{"formula": "the gas-phase reaction SePhCl → SeCl + Ph", "xc": "a collision-limit estimate on r2SCAN-D4//PBE0-D3(BJ)", "remark": "not checked against measurements", "upper limit of log10 k∞ (k∞ in s⁻¹) at 200 °C": -13.2, "upper limit of log10 k∞ (k∞ in s⁻¹) at 300 °C": -7.7, "upper limit of log10 k∞ (k∞ in s⁻¹) at 400 °C": -3.8}
{"formula": "amorphous In-Ga-Zn-O (In:Ga:Zn = 5:1:3)", "case": "H atom (of a hydroxyl; nearest O at 1.000 and 1.71 Å; its O has In at 2.14 Å (which has 5 O), In at 2.20 Å (6 O), In at 2.60 Å (5 O)) at an O vacancy holding two H (charge +2; as one H on metal and a hydroxyl; the missing O was bonded to 3 In and 1 Zn; nearest metals In at 2.1 Å, In at 2.1 Å, In at 2.6 Å, Zn at 2.7 Å and In at 3.6 Å)", "xc": "r2SCAN meta-GGA", "remark": "such values missed their lab check, which had only other elements; a learned potential made the glass; includes a lasting rearrangement of the glass", "²H quadrupole coupling C_Q (eQV_zz/h) [MHz]": 0.196, "asymmetry η_Q of the quadrupole coupling tensor": 0.01}
{"formula": "gaseous Cu(NEtMe)⁺", "case": "doublet, cation of: (ethylmethylamido)copper", "xc": "ωB97X-D3(BJ)", "vibrational zero-point energy [eV]": 2.963}
{"formula": "gaseous MoCl3(NEt2)", "case": "name: trichloro(diethylamido)molybdenum", "xc": "ωB97X-D3(BJ)", "widest Cl–Mo–N angle [°]": 114}
{"formula": "antimony at the coincidence-lattice interface of copper (111) with the (0001) face of β-phase Si3N4", "case": "most compressed Cu site, solute density 1/0.50 nm⁻², coincidence cell 9:1, twist 0°, ε(Si3N4) = -0.3%, -0.3%", "xc": "r2SCAN meta-GGA", "remark": "not checked against measurements; an idealized interface, with no sites tried inside the Si3N4", "solute binding energy relative to a substitutional site in bulk Cu, negative if bound [eV]": -0.05}
{"formula": "ruthenium metal", "sg": "P63/mmc", "case": "cleavage through a sheet of Ti on Ru sites in the (0001) plane, titanium sheet concentration 3.95/nm², equivalent to 1 in every 4 primitive planar cells, neutral supercell, split at an interlayer distance of 2.13 Å", "xc": "r2SCAN meta-GGA", "remark": "not checked against measurements", "Griffith work of fracture after relaxation (both fracture surfaces together) [J/m²]": 5.60}
{"formula": "free-standing rock-salt (Fm-3m) MgO(100) slab with 8 cation layers", "case": "2×2 cell, with 1 × (3 O replaced by 2 N) on each face per 35 Å² cell", "xc": "one-shot HSE06 on r2SCAN+rVV10 orbitals and geometries", "remark": "not checked against measurements; the k-mesh can miss a band edge", "EA (bulk band edge, mean of both faces) [eV]": 0.80}
{"formula": "titanium disilicide", "sg": "Fddd", "case": "S trapped at a vacancy of Ti, 4 Ti and 6 Si around S, one Si hop giving V_Si + Si_Ti, vacancy E_f included, relative to S in S2(g) and removed Ti in its elemental phase", "xc": "r2SCAN meta-GGA", "remark": "not checked against measurements", "heat of solution without zero-point correction [eV]": 3.60, "solution energy E_sol including zero-point energy [eV]": 3.62}
{"formula": "a shorted capacitor of polar (Pca21) Hf0.5Zr0.5O2 (001) between W(110) electrodes", "case": "8 cation planes thick, ordered alloy, bcc W strained to fit the film, abrupt single-domain model, polarization counted from cubic fluorite, with 1/2 O added for each outermost cation at its top interface, polarized toward the top interface", "xc": "TASK on r2SCAN+rVV10 geometries", "remark": "not checked against measurements", "top-contact Schottky barrier for electrons minus that of the stoichiometric contact [eV]": -0.54}
{"formula": "clean Rh(111)", "case": "Ru atom (in O3Ru; bonded to 3 O, and to Rh of the surface) of reacted RuO4 (split into O3Ru (on Rh) and O (on Rh)), at a coverage of 1.01/nm²", "xc": "r2SCAN ΔSCF on r2SCAN+rVV10 geometries", "remark": "its lab check passed, but had no case like this; its calibration, in a metal, may not carry over; other products may be lower; less sure for a transition metal in a compound", "E_B(Ru 3d5/2) (E_F = 0, calibrated to one experimental line) [eV]": 281.95}
{"formula": "copper dialuminide", "sg": "I4/mcm", "case": "indium diffusion by exchange with a vacancy, Al-site substitutional–vacancy pair, vacancy also on the Al site", "xc": "RPBE on r2SCAN geometries", "remark": "not checked against measurements; activation energies built on it missed their lab check", "activation energy for migration within the (110) plane [eV]": 0.82, "upper bound on the migration barrier for three-dimensional diffusion [eV]": 1.05, "highest transition-state energy among the impurity hops, referenced to the ground-state impurity–vacancy complex [eV]": 0.76}
{"formula": "TiN(100) (clean surface)", "case": "tricarbonyl(1,3-cyclohexadiene)ruthenium adsorbed on a full inhibitor layer of pyridine (bound by pyridine → C5H4N* + ½ H2; 4.5 per nm²), A = 1.78 nm² per cell", "xc": "rev-vdW-DF2//r2SCAN+rVV10", "remark": "not checked against measurements; its electronic state is in doubt", "adsorption energy for molecular (undissociated) adsorption, negative if favourable [eV]": -0.46}
{"formula": "amorphous gallium zinc oxide with an atomic Ga:Zn ratio of 5:1", "case": "Ga atom (bonded to 5 O; 3.88 Å from the defect) at an O vacancy holding two H (charge +2; as one H on metal and a hydroxyl; the missing O was bonded to 2 Ga and 2 Zn; nearest metals Ga at 1.8 Å, Zn at 2.2 Å, Ga at 2.3 Å, Zn at 2.5 Å and Ga at 3.2 Å)", "xc": "LAK on r2SCAN geometries", "remark": "such values missed their lab check; a learned potential made the glass", "⁷¹Ga NMR quadrupolar coupling parameter C_Q [MHz]": 20.3}
{"formula": "entrance-channel complex of the gas-phase RhCl(PF3)2 + SiH2Cl2 → RhH(PF3)2 + SiHCl3 exchange reaction", "case": "spin multiplicity 1", "xc": "ωB97X-D3(BJ)", "distance between the Rh and Cl atoms whose bond is broken in the reaction [Å]": 2.31, "Mayer bond order of the Rh–Cl bond broken in the reaction": 0.81, "distance between the Si and H atoms whose bond is broken in the reaction [Å]": 1.82, "Mayer bond order of the Si–H bond broken in the reaction": 0.35, "d(Rh–H) for the bond formed by the reaction [Å]": 1.63, "Rh-H Mayer bond order (bond formed by the reaction)": 0.59}
{"formula": "GeHfRh", "sg": "Pnma", "case": "r2SCAN-optimized geometry with lattice parameters b < a < c", "xc": "r2SCAN meta-GGA", "specific Sharvin conductance, (111) plane [×10¹⁵ S/m²]": 0.456}
{"formula": "gas-phase dissociative ionization e⁻ + nacnac → CH3NC(CH3)CHCCH3⁺ (rearranged) + NMe + 2 e⁻", "case": "parent molecule: the neutral radical of the N,N'-dimethyl-2,4-pentanediiminato ligand", "xc": "B2GP-PLYP-D3(BJ)//ωB97X-D3(BJ)", "remark": "not checked against measurements; spin-contaminated", "minimum energy thermochemically required for the reaction at 0 K [eV]": 9.01}
{"formula": "Al", "sg": "Fm-3m", "case": "cleavage through a sheet of interstitial H in the (111) plane, 4.84 H per nm² or 1 per 3 primitive cells of the plane, neutral cell, cut between atomic planes 2.30 Å apart", "xc": "r2SCAN meta-GGA", "remark": "not checked against measurements", "change in the work of rigid separation from the pure host value, per hydrogen atom [eV]": -0.52, "critical cleavage stress σ_c for rigid separation [GPa]": 10.6, "relative change in peak traction with respect to the pure crystal [%]": -23.0}
{"formula": "SiOCH, modeled as methylated amorphous SiO2 with 2.8 Si-CH3 and 1.4 OH per nm²", "case": "bis(cyclopentadienyl)ruthenium adsorbed on a full inhibitor layer of (dimethylamino)trimethylsilane (bound by SiMe3(NMe2) + H* → SiC3H9* + C2H7N; 0.7 per nm²), A = 1.45 nm² per cell", "xc": "r2SCAN+rVV10", "remark": "not checked against measurements; one patch of a glass that a learned potential made; the slab may have a lower form", "adsorption energy for molecular (undissociated) adsorption, negative if favourable [eV]": -0.61}
{"formula": "amorphous In-Ga-Zn oxide (In:Ga:Zn = 2:1:2)", "case": "Zn atom (bonded to 4 O; 2.72 Å from the defect) at interstitial H (charge -1; as a hydroxyl; nearest metals In at 2.6 Å, In at 2.6 Å, Zn at 2.7 Å, Zn at 2.8 Å and Zn at 3.0 Å)", "xc": "r2SCAN meta-GGA", "remark": "not checked against measurements; a learned potential made the glass; it may ionize in a larger cell; metals trap two of the electrons, and in HSE06 such forms are almost never as stable as charge +1; includes a lasting rearrangement of the glass; without the cell's charged background, about 0.2 eV higher per unit of positive charge; with the core hole its sign may differ", "initial-state zinc 1s core-electron binding energy minus its mean value in the film without defects [eV]": -0.32, "initial-state Zn 1s core-level shift (CLS) from the same atom's binding energy in the pristine structure [eV]": 0.14}
{"formula": "breaking of the Si-O bond in a cluster model of SiO2, Si(OSiH3)2(OCH3)-OSiH3, by HF with H3O⁺ participation in the aqueous phase", "case": "3 extra explicit H2O, [preassociated etchant] = 1 M, associative mechanism", "xc": "ωB97M-V/SMD//B3LYP-D4", "remark": "this method missed its lab check", "product-complex free energy at 25 °C, referenced to the free reactants [kJ mol⁻¹]": 20.8}
{"formula": "m-HfO2(001) on a-SiO2", "case": "Si atom (bonded to 3 O at 1.68 to 1.73 Å and 1 Hf at 3.00 Å; 1.4 Å from the defect's centre; 0.6 Å into the amorphous SiO2 from the interface) at an O vacancy (charge 0; 0.2 Å into the monoclinic HfO2 from the interface) in a stack", "xc": "HSE06 hybrid DFT", "remark": "one small model of the interface", "ground-state intrinsic atomic orbital (IAO) charge on the silicon atom [e]": 1.02}
{"formula": "single Au adatom on Au(111) under 3% biaxial compressive strain", "xc": "transition-state theory on RPBE with r2SCAN+rVV10's prefactor", "remark": "not checked against measurements; only a scale, as the barrier is under 3 kT", "hop frequency per pathway in the easiest direction at 25 °C [s⁻¹]": 1.2e+11, "hop frequency per pathway in the easiest direction at 100 °C [s⁻¹]": 1.9e+11, "hop frequency per pathway in the easiest direction at 250 °C [s⁻¹]": 3.2e+11, "hop frequency per pathway in the easiest direction at 400 °C [s⁻¹]": 4.3e+11}
{"formula": "anatase TiO2 with 2 Al for Ti and 1 O vacancy in 8 formula units", "case": "lowest arrangement found, stress-free, space group P-1, the ideal anatase cell's axes a ≤ b, single domain at 0 K and fixed strain", "xc": "DFT-LDA", "remark": "the same calculation in r2SCAN+rVV10 missed its lab check; the anatase cell is partly reconstructed; a lower form of the anatase cell exists; its symmetry isn't settled", "b-axis relative permittivity between −1 and +1 MV/cm": 20.7, "P_ind along b at 1 MV/cm [μC cm⁻²]": 1.74, "ESD at 1 MV/cm along b [J/cm³]": 0.87}
{"formula": "second transition state in the aqueous cleavage of the Si-O bond of Si(OH)3-OSO2OH (a cluster model of SiO2 in sulfuric acid) by water", "case": "3 further explicit waters, in pure water, associative path; at this point: Si-O breaks and H transfer", "xc": "ωB97M-V/SMD//B3LYP-D4", "Si-O WBO (bond to leaving group)": 0.37, "IAO charge on the central Si atom [e]": 1.89, "leaving O atom charge (IAO) [e]": -0.95}